Compound & Space group & Case & Method & Result \\
\hline
NaLaS$_{2}$O$_{8}$ & P-1 & neutral La vacancy (V$_{\mathrm{La}}$), La-rich & r2SCAN & unrelaxed E$_{form}$ 16.93 eV; ΔM$_{tot}$ 1 Bohr magnetons \\
Nb$_{4}$CaO$_{11}$ & P6$_{3}$22 & neutral O vacancy (V$_{\mathrm{O}}$), site 4f at 1/3 2/3 0.03, O-rich & r2SCAN & unrelaxed E$_{form}$ 5.20 eV; ΔM$_{tot}$ 0.0 Bohr magnetons \\
HgCd5O6 & C2/m & neutral O vacancy, site 8j at 0.25 0.33 0.75, O-rich & r2SCAN & unrelaxed E$_{form}$ 2.49 eV \\
Mn$_{3}$Ba$_{2}$Sb$_{2}$O$_{2}$ & I4/mmm & neutral O vacancy (V$_{\mathrm{O}}$), O-rich & r2SCAN & unrelaxed E$_{form}$ 5.40 eV; ΔM$_{tot}$ 0.8 Bohr magnetons \\
rock salt MgS & - & neutral Mg vacancy (V$_{\mathrm{Mg}}$), Mg-rich & r2SCAN & unrelaxed E$_{form}$ 6.39 eV; ΔM$_{tot}$ 0.0 Bohr magnetons \\
LaCoGe2 & Cmcm & neutral Ge vacancy, site 4c at 0 0.46 0.25, Ge-rich & r2SCAN & unrelaxed E$_{form}$ 2.05 eV; ΔM$_{tot}$ 0.2 Bohr magnetons \\
SmScHgTl & F-43m & neutral Hg vacancy, Hg-rich & r2SCAN & unrelaxed E$_{form}$ 1.46 eV; ΔM$_{tot}$ (excluding 4f moments) 0.1 Bohr magnetons \\
In$_{2}$PdSr & Cmcm & neutral In vacancy (V$_{\mathrm{In}}$), In-rich & r2SCAN & unrelaxed E$_{form}$ 1.68 eV; ΔM$_{tot}$ 0.0 Bohr magnetons \\
Cd8Te7Se & F-43m & neutral Cd vacancy, site 16e at 0.13 0.13 0.13, Cd-rich & r2SCAN+rVV10 & unrelaxed E$_{form}$ 3.24 eV; ΔM$_{tot}$ 0.0 Bohr magnetons \\
Cu$_{2}$Y$_{2}$O$_{5}$ & Pna2$_{1}$ & neutral O vacancy (V$_{\mathrm{O}}$), site 4a at 0.12 0.35 0.16, O-rich & r2SCAN & unrelaxed E$_{form}$ 3.80 eV; ΔM$_{tot}$ 2 Bohr magnetons \\
CdO & I4/mcm & neutral Cd vacancy, Cd-rich & r2SCAN & unrelaxed E$_{form}$ 5.60 eV; ΔM$_{tot}$ 0.0 Bohr magnetons \\
AlCu$_{2}$La$_{2}$ & C2/c & neutral La vacancy (V$_{\mathrm{La}}$), La-rich & r2SCAN & unrelaxed E$_{form}$ 2.47 eV; ΔM$_{tot}$ 0.0 Bohr magnetons \\
SnGeO$_{4}$ & Cmmm & neutral O vacancy (V$_{\mathrm{O}}$), site 4h at 0.21 0 0.5, O-rich & r2SCAN & unrelaxed E$_{form}$ 4.62 eV; ΔM$_{tot}$ 0.0 Bohr magnetons \\
BaMg2 & P63/mmc & neutral Mg vacancy, site 6h at 0.84 0.68 0.25, Mg-rich & r2SCAN & unrelaxed E$_{form}$ 0.91 eV \\
rhombohedral GeSb$_{2}$Te$_{4}$ & - & neutral Ge vacancy (V$_{\mathrm{Ge}}$), Ge-rich & r2SCAN+rVV10 & unrelaxed E$_{form}$ 0.05 eV; ΔM$_{tot}$ 0.0 Bohr magnetons \\
Hf3Ge2 & P4/mbm & neutral Ge vacancy, Ge-rich & r2SCAN & unrelaxed E$_{form}$ 3.51 eV \\
Bi2SiO5 & Cmc21 & neutral Si vacancy, Si-rich & r2SCAN & unrelaxed E$_{form}$ 15.43 eV; ΔM$_{tot}$ 2 Bohr magnetons \\
α-quartz SiO2 & P3221 & neutral O vacancy, O-rich & r2SCAN & unrelaxed E$_{form}$ 6.76 eV; ΔM$_{tot}$ 0.0 Bohr magnetons \\
ZnIn2SnP4 & I-42m & neutral Zn vacancy, Zn-rich & r2SCAN & unrelaxed E$_{form}$ 3.68 eV; ΔM$_{tot}$ 0.0 Bohr magnetons \\
PdCrO2 & R-3m & neutral O vacancy, O-rich & r2SCAN+U & unrelaxed E$_{form}$ 5.04 eV; ΔM$_{tot}$ 0.0 Bohr magnetons \\
ZnCN$_{2}$ & I-42d & neutral N vacancy (V$_{\mathrm{N}}$), N-rich & r2SCAN & unrelaxed E$_{form}$ 4.24 eV; ΔM$_{tot}$ 1 Bohr magnetons \\
Zn$_{11}$Co$_{2}$ & I-43m & neutral Co vacancy (V$_{\mathrm{Co}}$), Co-rich & r2SCAN & unrelaxed E$_{form}$ 0.86 eV; ΔM$_{tot}$ -1.5 Bohr magnetons \\
AlAs & - & neutral As vacancy (V$_{\mathrm{As}}$), As-rich & r2SCAN & unrelaxed E$_{form}$ 5.03 eV; ΔM$_{tot}$ 1 Bohr magnetons \\
Sn$_{3}$PO$_{4}$F$_{3}$ & R3 & neutral F vacancy (V$_{\mathrm{F}}$), F-rich & r2SCAN & unrelaxed E$_{form}$ 5.14 eV; ΔM$_{tot}$ 1 Bohr magnetons \\
wurtzite ZnS & P63mc & neutral Zn vacancy, Zn-rich & r2SCAN & unrelaxed E$_{form}$ 4.72 eV \\
AlZr$_{2}$C MAX phase & P6$_{3}$/mmc & neutral C vacancy (V$_{\mathrm{C}}$), C-rich & r2SCAN & unrelaxed E$_{form}$ 3.45 eV; ΔM$_{tot}$ 0.0 Bohr magnetons \\
orthorhombic CuGeO3 & Pmma & neutral Cu vacancy, Cu-rich & r2SCAN+rVV10 & unrelaxed E$_{form}$ 4.53 eV; ΔM$_{tot}$ 1 Bohr magnetons \\
V$_{5}$Si & Cmmm & neutral vanadium vacancy (Vac$_{\mathrm{V}}$), site 2a at 0 0 0, V-rich & r2SCAN & unrelaxed E$_{form}$ 2.27 eV; ΔM$_{tot}$ 1.2 Bohr magnetons \\
AlNb$_{3}$C$_{2}$ & P6$_{3}$/mmc & neutral Al vacancy (V$_{\mathrm{Al}}$), Al-rich & r2SCAN & unrelaxed E$_{form}$ 3.26 eV; ΔM$_{tot}$ 0.0 Bohr magnetons \\
AuTa$_{14}$S$_{2}$ & R-3 & neutral Ta vacancy (V$_{\mathrm{Ta}}$), site 18f at 0.03 0.76 0.12, Ta-rich & r2SCAN & unrelaxed E$_{form}$ 2.98 eV; ΔM$_{tot}$ 0.0 Bohr magnetons \\
NdNiAl₄ & Cmcm, #63 & neutral missing nickel atom, Ni-rich limit & r2SCAN & unrelaxed E$_{form}$ 2.39 eV; ΔM$_{tot}$ (excluding 4f moments) 0.0 Bohr magnetons \\
RhSbS & P2$_{1}$3 & neutral S vacancy (V$_{\mathrm{S}}$), S-rich & r2SCAN & unrelaxed E$_{form}$ 3.58 eV; ΔM$_{tot}$ 0.0 Bohr magnetons \\